Calculated properties

Within r²SCAN, CuTi3N2 in P63/mmc is found to have an energy of formation of -1.31 eV per atom.

Zr3Zn3N in Fd-3m, cubic was studied in r²SCAN, where its shear modulus equals 87 GPa and its Young's modulus equals 215 GPa.